DFT results

Al(001) deposited on Nb<sub>2</sub>C(01−11) | r2SCAN+rVV10 | spacing: 1.94 Å
Ni(111) deposited on YOF(0001) | r2SCAN+rVV10 | spacing: 2.24 Å
Fe(110) deposited on Y<sub>2</sub>O<sub>3</sub>(110) | r2SCAN+rVV10 | spacing: 2.05 Å
Cu(001) on In2O3(0001) (corundum structure) | r2SCAN+rVV10 | spacing: 1.37 Å
Au(001) on Ti5Si3(10−10) (Mn5Si3 structure) | r2SCAN+rVV10 | spacing: 1.77 Å
NiAl(110) deposited on Ta<sub>2</sub>O<sub>5</sub>(110) | r2SCAN+rVV10 | spacing: 2.13 Å
Ti(0001) on Ga-ended Ti2GaC(0001) (211 MAX structure) | r2SCAN+rVV10 | spacing: 2.19 Å
Cu(111) deposited on Li<sub>2</sub>SiO<sub>3</sub>(100) | r2SCAN+rVV10 | spacing: 2.38 Å
Zn(0001) deposited on MgWO<sub>4</sub>(010) | r2SCAN+rVV10 | spacing: 2.69 Å
Cr(110) deposited on LaScO<sub>3</sub>(100) | r2SCAN+rVV10 | spacing: 1.41 Å
Ta(110) deposited on Al-terminated LiAlO<sub>2</sub>(101) | r2SCAN+rVV10 | spacing: 1.94 Å
Al(111) deposited on SrF<sub>2</sub>(110) | r2SCAN+rVV10 | spacing: 2.56 Å
Ag(111) deposited on TeO<sub>2</sub>(100) | r2SCAN+rVV10 | spacing: 2.53 Å
Cu3Au(111) on Si2N2O(010) (sinoite structure) | r2SCAN+rVV10 | spacing: 1.88 Å
Mo(110) deposited on Si-terminated La<sub>2</sub>SiO<sub>5</sub>(010) | r2SCAN+rVV10 | spacing: 1.91 Å
Pd(001) deposited on B<sub>2</sub>O<sub>3</sub>(01−11) | r2SCAN+rVV10 | spacing: 2.14 Å
Bi(0001) deposited on corundum-type Al<sub>2</sub>O<sub>3</sub>(11−20) | r2SCAN+rVV10 | spacing: 2.58 Å
Pt<sub>3</sub>Sn(111) deposited on TiC(001) | r2SCAN+rVV10 | spacing: 2.13 Å
Zr(0001) deposited on ScN(001) | r2SCAN+rVV10 | spacing: 2.30 Å
Os(0001) deposited on corundum-type Al<sub>2</sub>O<sub>3</sub>(11−20) | r2SCAN+rVV10 | spacing: 1.90 Å
Rh(001) on Ga2O3(01−12) (corundum structure) | r2SCAN+rVV10 | spacing: 1.73 Å
Ta(110) on PtCoO2(01−12) (delafossite structure) | r2SCAN+rVV10 | spacing: 1.61 Å
Re(0001) deposited on TiC(110) | r2SCAN+rVV10 | spacing: 1.41 Å
Ru(0001) deposited on ZnF<sub>2</sub>(100) | r2SCAN+rVV10 | spacing: 1.99 Å